crystal	symmetry	case	functional	remark	static relative permittivity
CsNaTe	P4/nmm	-	PBE+D3(BJ)	-	8
In2IBr	C2/m	2 + 2 superlattice	GGA-PBEsol	doubtful	40
ordered MoS1.5Se0.5	P3m1	-	PBE+D3(BJ)	-	14